| formula | symmetry | system | theory | remark | result |
|---|---|---|---|---|---|
| Hf2NbPd9 | P4/mmm | - | OFR2 | - | mean density of states in a window of roughly ±0.4 eV centred on E_F 0.760 states/eV per atom |
| (100) MnFeHfSi₂ surface | I-4m2 | slab thickness = 5.5 Å | r²SCAN | - | theoretical energy band gap 0.00 eV |
| LaPt₃Sn | P4mm | neutral La interstitial (Laᵢ), 30-atom simulation cell, with respect to the elemental phases | mBEEF | doubtful: it includes the strain energy of another functional's geometry | formation enthalpy -1.10 eV |
| VSnSe₄ | - | S at the Se position (S_{Se}) (next to 2 Sn and 1 V) in a sheet, 6.25% S substitution | r²SCAN | - | mean density of states in a window of roughly ±0.4 eV centred on E_F 0.375 states/eV per atom; spin polarization ratio near the Fermi energy 54.09 %; total spin moment m_s of the cell 4.516 μB; maximum local spin moment 1.389 μB |
| lanthanum indate (LaInO₃) | P2₁/m | - | rVV10 | - | theoretical energy band gap 2.30 eV |
| MgTaNi₂ | P4/mmm | Zr at the Ta position (Zr_{Ta}), sublattice concentration 1/8 | PET-MAD-S 1.6 (machine-learned potential) | - | substitutional energy -0.34 eV |
| Mg4Y5Zn | P4/mmm | (110) surface, 10.3 Å film | r²SCAN | - | surface energy γ 1.06 J/m^2 |
| (100) Sc₂MnRh₃ surface | Cmmm | slab thickness = 8.7 Å | HSE | - | mean density of states in a window of roughly ±0.2 eV centred on E_F 0.335 states/eV per atom; spin polarization ratio near the Fermi energy -14.01 %; maximum local spin moment 4.521 μB |
| YScN2 | I41/amd | - | PET-OMAD-S+D3(BJ) (machine-learned potential) | without LO-TO splitting | ω_max(Γ) 506 cm-1 |
| ordered Cd₀.₅Zn₀.₅S | I-4m2 | Te at the S position (Te_{S}) (next to 2 Cd and 2 Zn), sublattice concentration 1/16 | HSE | - | a-axis lattice constant 8.072 Å; lattice parameter c 11.39 Å; mean distance between the dopant and its 4 nearest neighbours 2.665 Å; per-atom volume change ΔV/V_0 2.345 % |
| (100) Sc₅GeS₅ surface | C2/m | slab thickness = 11.0 Å | r²SCAN | - | avg. NN distance r_NN 2.535 Å; film thickness measured between the outermost atomic centers 9.610 Å; shortest interatomic distance 2.451 Å |
| K3NbO2S2 | Fmm2 | (110) surface, 10.3 Å film | HISS | - | theoretical lowest direct bandgap 4.125 eV |
| (10-10) RhNiP surface | P-62m | slab thickness = 5.1 Å | r2SCAN+rVV10 | - | surface energy γ 1.99 J/m^2 |
| vacancy-ordered double perovskite cesium tellurium chloride | Fm-3m | - | PET-MAD-S 1.6 (machine-learned potential) | - | formation energy per atom -1.55 eV/atom |
| ordered Si₀.₅Ge₀.₂₅Sn₀.₂₅ | Pmm2 | neutral Si vacancy (V_{Si}) (next to 2 Ge and 2 Si), +1.5% biaxial strain in the (001) plane ({001} in the parent tetragonal cell), 32-atom supercell, referenced to the pure elements | SCAN | doubtful: it includes the strain energy of another functional's geometry | formation enthalpy 3.16 eV |
| CoIr₃Pt₄Si₄ | I-42m | - | SevenNet-l3i5 (machine-learned potential) | - | cell volume per atom 14.5 Å³ per atom |
| (11-20) GaAl₂N₂P surface | P3m1 | slab thickness = 8.3 Å | r2SCAN+D3(BJ) | - | EA 3.97 eV |
| Sr₂YSbO₆ | R-3 | - | HSE | - | theoretical energy band gap 5.80 eV |
| Pt₂Pd₇ | P-31m | - | MACE-MPA-0 (machine-learned potential) | - | lowest zone-center optical phonon frequency (negative if imaginary) 73.17 cm-1 |
| TaNbPd | P4/nmm | - | WC | doubtful: it includes the strain energy of another functional's geometry | formation energy per atom -0.27 eV/atom |
| (010) Ga₃NAsSb surface | Imm2 | slab thickness = 3.9 Å | GGA-PBEsol | doubtful | vacuum work function 4.11 eV |
| OsO₂Cl₂ | I4/mmm | sheet, thickness 1 layer | PBEsol+SOC | doubtful | vacuum work function 6.94 eV |
| Ti₂In | I4/mmm | - | rSCAN | - | theoretical energy band gap 0.00 eV |
| Pb2TiSnO6 | R3 | neutral Pb vacancy (site 2 of 2), 30-atom cell, from the pure elements | HSE | doubtful: it relaxed to a cell whose proportions differ from the given one's by over 8% | formation enthalpy 4.60 eV |
| Mo₂VO₆ | P4₂/mnm | neutral Mo antisite on the vanadium site (Mo_{V}), 36-atom simulation cell | r²SCAN | - | mean outward displacement of first-shell atoms from the defect site 0.062 Å; maximum host-atom displacement 0.237 Å |
| La2Y2Hf3 | Amm2 | - | r²SCAN | - | mean interatomic distance between lanthanum and its 12 nearest neighbouring atoms 3.536 Å |
| Mg5Ga4Al4 | P-1 | neutral Ga vacancy, 26-atom cell | HSE | - | mean density of states in a window of roughly ±0.4 eV centred on E_F 0.352 states/eV per atom |
| Cs₂TlTiBr₆ | I4/mmm | - | r2SCAN-L | - | maximum local spin moment 0.872 μB |
| Ni₉Ga₂As | P4/mmm | - | r²SCAN | - | mean density of states in a window of roughly ±0.4 eV centred on E_F 0.630 states/eV per atom; spin polarization ratio near the Fermi energy -31.23 %; maximum local spin moment 0.342 μB |
| Y2GaTe | R-3m | - | rev-vdW-DF2 | - | mean density of states in a window of roughly ±0.2 eV centred on E_F 0.413 states/eV per atom; average band velocity magnitude at E_F 5.179 10⁵ m/s |
| Ir₃NiSi₂ | P-4m2 | Ge at the Si position (Ge_{Si}), sublattice concentration 1/8 | r²SCAN | - | substitutional energy 1.35 eV |
| Mg2CoH5 | P4/nmm | neutral Mg-on-Co antisite, 32-atom cell | MS1 | - | maximum local spin moment 0.375 μB |